Relaxed structures from a DFT study of interstitial Mg at the perfect screw dislocation in BN (F-43m)

They can include metastable forms and reference structures, such as a clean host or a free molecule. Learned potentials proposed many of the starting structures, and made any amorphous part.

The defect in the dipole's cell (B288MgN288, charge +2), relaxed in r2SCAN:
577
Lattice="13.5706 -12.5353 1.2763 13.1723 12.5353 -1.2763 0 0 10.2107" pbc="T T T"
N 7.904 5.964 -0.532
B 18.267 6.558 -0.45
B 16.782 4.479 -0.363
N 16.786 6.03 -0.374
B 9.392 6.477 -0.413
N 9.394 8.037 -0.361
N 10.881 3.883 -0.339
N 15.314 3.939 -0.302
B 12.352 4.423 -0.305
N 12.35 5.986 -0.312
B 13.821 6.527 -0.299
N 13.816 8.089 -0.261
B 10.867 8.575 -0.273
B 15.285 8.628 -0.266
B 15.313 2.384 -0.241
N 10.856 10.142 -0.174
N 15.265 10.193 -0.181
B 12.312 10.686 -0.12
B 9.499 0.19 -0.008
B 2.742 0.288 0.04
B 25.1 0.239 0.053
N 8.148 -0.391 0.224
N 2.709 1.856 0.18
B 7.045 0.382 0.252
B 4.162 2.397 0.264
N 4.165 3.953 0.353
B 8.08 -1.862 0.463
N 7.132 1.856 0.526
B 22.052 2.348 0.459
N 22.023 3.898 0.493
B 5.646 4.465 0.483
B 19.997 -3.986 0.701
N 20.517 1.878 0.714
B 7.161 6.488 0.699
B 6.577 -3.9 0.756
N 6.573 -2.34 0.807
B 8.654 2.316 0.811
N 8.649 3.877 0.796
B 19.012 4.481 0.78
N 19.018 6.024 0.771
N 5.09 -4.421 0.857
N 20.085 -2.507 0.936
N 17.533 3.953 0.887
B 10.135 4.399 0.893
N 10.132 5.961 0.893
B 16.039 6.551 0.934
N 16.068 1.864 1.042
B 17.516 2.414 0.953
N 13.1 3.911 0.991
B 14.565 4.455 0.976
N 14.566 6.013 0.965
B 11.609 6.498 0.956
N 11.605 8.062 1
N 16.034 8.111 0.968
B 13.073 8.603 1.037
B 21.543 -1.963 1.129
B 3.55 -1.804 1.094
N 19.044 -0.19 1.109
B 20.447 0.476 1.119
N 11.654 1.8 1.063
B 13.107 2.348 1.054
N 13.056 10.169 1.123
B 14.512 10.712 1.145
N 21.51 -0.383 1.187
N 14.649 -0.248 1.231
B 11.702 0.228 1.236
B 16.074 0.31 1.163
N 10.282 -0.32 1.318
N 25.844 -0.28 1.286
N 3.495 -0.232 1.267
B 22.905 0.212 1.339
B 0.549 0.263 1.319
B 4.92 0.323 1.346
N 13.239 -2.365 1.425
N 17.637 -2.312 1.437
B 14.676 -1.816 1.366
B 18.997 -1.775 1.368
N 11.865 -10.727 1.487
B 13.33 -10.186 1.483
B 13.261 -3.931 1.523
B 10.289 -1.878 1.501
N 4.907 1.878 1.539
N 13.309 -8.622 1.555
B 14.779 -8.086 1.562
N 14.771 -6.52 1.582
B 11.807 -6.028 1.619
B 16.243 -5.992 1.61
N 11.799 -4.471 1.584
N 16.234 -4.419 1.574
B 17.705 -3.912 1.617
N 22.805 1.785 1.604
B 10.342 -8.113 1.676
N 10.328 -6.56 1.694
N 8.835 -2.422 1.681
B 6.369 2.402 1.728
N 19.224 -6.518 1.793
B 8.83 -3.951 1.756
N 6.396 3.936 1.81
B 7.336 -5.998 1.93
N 7.334 -4.448 1.943
B 21.267 4.448 1.853
N 20.744 -4.513 2.03
N 19.762 3.952 2.007
B 7.899 4.413 1.999
N 7.905 5.962 2.023
B 19.731 2.439 2.072
B 9.394 6.475 2.144
B 18.266 6.56 2.103
B 22.234 -4.001 2.188
B 4.338 -3.894 2.198
N 9.425 1.772 2.229
N 18.267 1.891 2.21
N 10.881 3.882 2.214
N 15.313 3.94 2.25
B 12.352 4.422 2.247
B 16.78 4.481 2.19
N 12.35 5.986 2.24
N 16.786 6.031 2.177
N 9.398 8.03 2.196
N 22.26 -2.444 2.324
N 4.317 -2.326 2.285
B 5.783 -1.794 2.252
B 10.891 2.313 2.277
B 15.31 2.385 2.312
B 13.822 6.527 2.253
N 13.816 8.089 2.291
B 10.869 8.573 2.282
B 15.285 8.628 2.286
B 23.702 -1.88 2.413
B 18.234 0.364 2.366
N 13.862 1.834 2.359
N 10.862 10.14 2.383
N 15.266 10.193 2.371
B 12.314 10.686 2.435
N 12.46 -0.283 2.544
N 5.693 -0.207 2.545
N 16.827 -0.21 2.461
B 9.499 0.19 2.545
B 13.889 0.269 2.482
B 16.839 -1.779 2.631
N 1.298 -0.255 2.552
N 23.654 -0.31 2.559
B 25.094 0.238 2.609
B 2.741 0.289 2.592
N 14.077 -10.704 2.721
N 15.428 -2.332 2.679
B 12.483 -1.85 2.683
N 2.709 1.856 2.733
B 11.112 -10.205 2.831
B 15.535 -10.163 2.754
N 15.522 -8.598 2.832
N 14.012 -4.444 2.816
B 15.471 -3.909 2.802
N 11.04 -2.398 2.777
N 8.147 -0.391 2.776
B 7.045 0.383 2.805
B 4.163 2.398 2.817
N 11.085 -8.642 2.901
B 12.563 -8.107 2.86
B 16.992 -8.065 2.89
N 12.552 -6.545 2.878
N 16.991 -6.501 2.917
B 14.023 -6.01 2.853
B 11.049 -3.953 2.871
N 4.165 3.955 2.906
B 9.581 -6.03 3.015
B 18.475 -5.988 3.009
N 9.578 -4.485 2.989
N 18.475 -4.413 2.988
B 8.079 -1.862 3.016
B 22.038 2.342 3.016
N 22.018 3.896 3.047
B 5.646 4.468 3.035
N 8.089 -6.541 3.138
N 7.132 1.856 3.079
B 19.989 -3.946 3.241
B 7.157 6.502 3.243
B 6.577 -3.899 3.308
N 20.504 1.863 3.252
N 8.649 3.877 3.349
B 19.009 4.49 3.336
N 19.015 6.03 3.326
N 5.09 -4.421 3.409
N 20.055 -2.435 3.408
N 6.573 -2.34 3.36
B 8.654 2.316 3.364
N 17.528 3.962 3.442
B 10.136 4.398 3.446
N 10.134 5.959 3.447
B 20.416 0.39 3.518
B 17.509 2.423 3.505
N 13.099 3.911 3.543
B 14.565 4.456 3.529
N 14.565 6.014 3.518
B 11.61 6.496 3.509
B 16.038 6.553 3.487
N 16.034 8.111 3.521
B 21.471 -1.885 3.585
B 3.551 -1.803 3.647
N 19.009 -0.17 3.629
N 11.653 1.8 3.616
N 16.061 1.869 3.595
B 13.106 2.348 3.607
N 11.607 8.06 3.553
B 13.075 8.603 3.589
B 18.972 -1.69 3.737
N 21.502 -0.383 3.721
B 16.063 0.313 3.714
N 13.059 10.169 3.676
B 14.514 10.711 3.698
N 25.843 -0.28 3.84
N 3.495 -0.232 3.82
N 14.64 -0.246 3.784
B 11.701 0.228 3.788
B 14.666 -1.816 3.919
N 10.281 -0.32 3.871
B 22.873 0.208 3.896
B 0.548 0.263 3.871
B 4.92 0.323 3.898
N 11.863 -10.728 4.041
B 13.328 -10.187 4.036
N 13.233 -2.365 3.979
N 17.627 -2.293 3.965
N 13.308 -8.622 4.108
B 14.778 -8.085 4.114
N 14.771 -6.519 4.135
N 11.797 -4.471 4.137
N 16.234 -4.415 4.125
B 13.258 -3.932 4.076
B 10.288 -1.878 4.053
N 4.908 1.879 4.091
B 10.338 -8.115 4.23
N 10.327 -6.561 4.247
B 11.805 -6.029 4.172
B 16.243 -5.989 4.162
B 17.706 -3.894 4.161
N 8.834 -2.422 4.234
N 22.796 1.789 4.161
N 19.225 -6.513 4.343
B 8.829 -3.95 4.309
B 6.37 2.403 4.28
N 6.396 3.938 4.361
B 21.265 4.447 4.405
B 7.335 -5.995 4.484
N 7.334 -4.446 4.496
B 7.899 4.417 4.548
N 20.737 -4.488 4.57
B 19.735 2.425 4.605
N 19.762 3.949 4.554
N 7.904 5.969 4.571
B 22.224 -3.976 4.725
B 16.779 4.485 4.743
N 16.785 6.034 4.731
B 9.393 6.479 4.69
B 18.265 6.563 4.656
N 9.396 8.034 4.739
B 4.338 -3.893 4.751
N 22.231 -2.425 4.838
N 4.317 -2.325 4.838
B 5.783 -1.793 4.805
N 9.425 1.773 4.782
N 18.263 1.897 4.757
B 10.892 2.313 4.83
N 10.881 3.882 4.767
N 15.311 3.942 4.803
B 12.353 4.422 4.801
N 12.35 5.986 4.794
B 13.822 6.527 4.806
N 13.817 8.089 4.844
B 10.868 8.574 4.83
B 15.286 8.628 4.84
B 18.236 0.366 4.883
N 13.86 1.835 4.912
B 15.308 2.388 4.864
N 10.862 10.141 4.926
N 15.266 10.193 4.925
B 23.681 -1.877 4.952
N 16.82 -0.204 5.007
B 13.885 0.27 5.034
B 12.315 10.686 4.982
N 1.299 -0.255 5.104
N 12.457 -0.283 5.097
N 23.648 -0.308 5.111
N 5.693 -0.207 5.098
B 9.499 0.19 5.098
B 2.742 0.289 5.144
N 15.427 -2.329 5.228
B 12.48 -1.85 5.236
B 16.842 -1.767 5.161
B 25.091 0.237 5.159
N 14.077 -10.704 5.274
B 15.535 -10.163 5.307
N 11.038 -2.398 5.33
N 8.148 -0.39 5.33
N 2.71 1.856 5.285
B 11.106 -10.206 5.384
N 15.523 -8.597 5.384
B 12.562 -8.107 5.412
B 16.993 -8.064 5.442
N 12.552 -6.545 5.43
B 14.023 -6.009 5.405
N 14.012 -4.443 5.368
B 11.048 -3.953 5.424
B 15.471 -3.906 5.351
B 7.045 0.383 5.357
B 4.163 2.398 5.369
N 11.084 -8.642 5.453
N 16.992 -6.499 5.469
N 9.577 -4.485 5.542
N 18.475 -4.409 5.537
N 4.166 3.955 5.458
B 9.58 -6.03 5.567
B 18.475 -5.983 5.558
B 8.079 -1.862 5.569
N 7.132 1.857 5.631
B 22.037 2.342 5.56
N 22.018 3.898 5.599
B 5.646 4.468 5.587
N 8.089 -6.54 5.691
B 19.987 -3.936 5.787
N 20.503 1.868 5.793
B 7.157 6.499 5.795
B 6.577 -3.898 5.861
N 6.573 -2.339 5.913
B 8.654 2.317 5.916
N 8.649 3.879 5.9
B 19.01 4.489 5.883
N 19.016 6.03 5.877
N 5.09 -4.418 5.962
N 20.064 -2.44 5.956
B 20.414 0.394 6.019
B 17.512 2.425 6.048
N 17.529 3.963 5.994
B 10.135 4.4 5.998
N 10.132 5.962 5.998
B 16.038 6.553 6.04
B 21.464 -1.891 6.089
N 19.006 -0.171 6.145
N 16.061 1.871 6.146
N 13.099 3.911 6.097
B 14.565 4.456 6.082
N 14.566 6.014 6.072
B 11.609 6.498 6.061
N 11.605 8.062 6.105
N 16.034 8.111 6.075
B 13.073 8.603 6.142
B 3.551 -1.803 6.2
B 18.976 -1.69 6.23
N 11.654 1.801 6.17
B 13.106 2.348 6.16
N 13.056 10.17 6.228
N 21.496 -0.378 6.262
N 14.64 -0.245 6.336
B 11.701 0.229 6.342
B 16.062 0.317 6.257
B 14.513 10.712 6.251
N 10.282 -0.319 6.424
N 25.848 -0.279 6.388
N 3.495 -0.232 6.373
B 22.881 0.209 6.44
B 0.55 0.263 6.421
N 13.232 -2.365 6.53
N 17.631 -2.291 6.505
B 14.664 -1.815 6.467
B 4.921 0.323 6.451
N 11.862 -10.727 6.593
B 13.328 -10.187 6.588
B 13.258 -3.931 6.628
B 10.289 -1.878 6.607
N 4.908 1.879 6.644
N 13.308 -8.622 6.66
B 14.779 -8.085 6.666
N 14.771 -6.519 6.687
B 11.806 -6.029 6.724
B 16.244 -5.989 6.714
N 11.798 -4.471 6.69
N 16.235 -4.414 6.677
B 17.706 -3.894 6.706
N 22.799 1.791 6.71
B 10.338 -8.114 6.781
N 10.327 -6.56 6.8
N 8.835 -2.421 6.787
B 6.37 2.403 6.832
N 19.225 -6.513 6.895
B 8.83 -3.95 6.862
N 6.396 3.938 6.914
B 7.335 -5.995 7.036
N 7.334 -4.446 7.048
B 21.269 4.449 6.954
N 20.741 -4.492 7.124
B 19.743 2.434 7.134
N 19.765 3.951 7.103
B 7.899 4.415 7.101
N 7.904 5.966 7.124
B 9.392 6.479 7.245
B 18.267 6.56 7.209
B 22.231 -3.992 7.265
B 4.338 -3.893 7.305
N 9.425 1.773 7.334
N 18.271 1.895 7.303
N 10.881 3.883 7.32
B 16.781 4.482 7.295
N 12.35 5.986 7.346
N 16.786 6.032 7.285
N 9.393 8.038 7.295
N 22.254 -2.441 7.356
N 4.317 -2.325 7.391
B 5.783 -1.793 7.358
B 18.234 0.371 7.399
B 10.891 2.314 7.383
B 15.311 2.387 7.416
N 15.314 3.941 7.357
B 12.352 4.423 7.353
B 13.821 6.527 7.359
N 13.816 8.09 7.397
B 10.867 8.575 7.385
B 15.285 8.628 7.393
B 23.705 -1.878 7.491
N 13.863 1.835 7.466
N 10.856 10.142 7.482
N 15.265 10.193 7.477
B 12.313 10.687 7.537
N 16.824 -0.204 7.554
B 13.889 0.27 7.588
B 16.825 -1.769 7.695
N 1.299 -0.255 7.657
N 12.461 -0.283 7.652
N 23.668 -0.305 7.654
N 5.693 -0.207 7.65
B 9.499 0.19 7.651
B 25.102 0.239 7.705
B 2.742 0.288 7.697
N 14.078 -10.703 7.826
N 15.423 -2.33 7.775
B 12.483 -1.849 7.79
N 2.71 1.856 7.838
B 11.109 -10.205 7.933
B 15.535 -10.163 7.859
N 15.523 -8.597 7.936
N 14.013 -4.443 7.92
B 15.471 -3.909 7.902
N 11.041 -2.397 7.884
N 8.148 -0.391 7.883
B 7.045 0.383 7.91
B 4.163 2.398 7.922
N 11.085 -8.641 8.005
B 12.563 -8.106 7.964
B 16.993 -8.065 7.995
N 12.552 -6.545 7.983
N 16.992 -6.5 8.021
B 14.024 -6.01 7.958
B 11.05 -3.952 7.977
N 4.165 3.954 8.011
B 9.581 -6.029 8.12
B 18.476 -5.99 8.111
N 9.578 -4.484 8.095
N 18.481 -4.415 8.092
B 8.08 -1.862 8.122
B 22.056 2.35 8.101
N 22.023 3.9 8.149
B 5.646 4.466 8.14
N 8.09 -6.539 8.243
N 7.132 1.857 8.184
B 19.995 -3.966 8.347
N 20.523 1.87 8.319
B 7.159 6.492 8.349
B 6.577 -3.899 8.414
B 20.484 0.416 8.399
B 19.014 4.481 8.436
N 19.018 6.024 8.431
N 5.09 -4.42 8.516
N 20.064 -2.444 8.501
N 6.573 -2.34 8.466
B 8.654 2.317 8.469
N 8.649 3.878 8.453
N 17.534 3.955 8.547
B 21.553 -1.93 8.553
B 18.895 -1.747 8.623
B 17.519 2.416 8.6
N 13.1 3.911 8.65
B 10.135 4.4 8.551
B 14.565 4.455 8.635
N 10.132 5.962 8.551
N 14.566 6.014 8.624
B 11.609 6.498 8.614
B 16.039 6.551 8.593
N 16.034 8.111 8.627
N 21.557 -0.371 8.748
N 19.03 -0.192 8.661
N 11.654 1.801 8.722
N 16.07 1.866 8.701
B 13.108 2.348 8.713
N 11.604 8.062 8.658
B 13.073 8.603 8.695
B 3.55 -1.803 8.753
B 16.073 0.314 8.811
N 13.055 10.17 8.781
B 14.512 10.712 8.803
N 25.846 -0.279 8.943
N 3.495 -0.232 8.925
N 14.65 -0.246 8.892
B 11.703 0.229 8.895
N 17.618 -2.309 9.043
B 14.675 -1.814 9.024
N 10.282 -0.319 8.977
B 22.919 0.219 8.984
B 0.55 0.263 8.976
B 4.92 0.323 9.004
N 11.866 -10.726 9.144
B 13.33 -10.186 9.14
N 13.24 -2.364 9.086
N 13.309 -8.621 9.213
B 14.779 -8.085 9.219
N 14.771 -6.52 9.24
N 11.8 -4.47 9.243
N 16.235 -4.419 9.229
B 13.262 -3.931 9.182
B 10.29 -1.878 9.159
N 4.907 1.878 9.197
B 10.342 -8.112 9.333
B 11.807 -6.028 9.277
B 16.243 -5.992 9.267
B 17.704 -3.909 9.262
N 8.835 -2.422 9.34
N 22.804 1.791 9.258
N 10.329 -6.559 9.352
N 19.225 -6.516 9.449
B 8.83 -3.95 9.414
B 6.369 2.402 9.386
N 6.396 3.936 9.467
B 21.271 4.443 9.507
B 7.336 -5.998 9.589
N 7.334 -4.447 9.601
N 20.74 -4.499 9.678
B 19.747 2.406 9.711
N 19.77 3.933 9.657
B 7.899 4.414 9.655
B 22.225 -3.987 9.83
B 4.338 -3.894 9.857
N 22.23 -2.423 9.944
N 4.317 -2.326 9.944
B 5.783 -1.794 9.911
N 9.425 1.773 9.887
N 18.283 1.875 9.86
B 10.892 2.313 9.936
Mg 20.32 -1.084 9.964
B 18.243 0.361 9.99
N 13.865 1.834 10.018
B 23.693 -1.875 10.057
N 16.849 -0.215 10.116
B 13.892 0.269 10.141
N 1.298 -0.255 10.21
N 12.462 -0.283 10.203
N 23.656 -0.306 10.214
N 5.693 -0.207 10.203
N 15.447 -2.33 10.336
B 12.485 -1.85 10.343
B 16.868 -1.773 10.271
N 14.078 -10.704 10.379
B 15.535 -10.163 10.412
N 11.041 -2.398 10.436
B 11.114 -10.202 10.486
N 15.523 -8.598 10.489
B 12.565 -8.105 10.517
B 16.992 -8.066 10.548
N 12.553 -6.544 10.535
B 14.025 -6.009 10.511
N 14.016 -4.442 10.474
B 11.05 -3.953 10.529
B 15.477 -3.909 10.459
N 11.087 -8.64 10.558
N 16.991 -6.503 10.575
N 9.578 -4.485 10.647
N 18.476 -4.418 10.649
B 9.581 -6.03 10.672
B 18.474 -5.992 10.666
N 8.09 -6.543 10.796
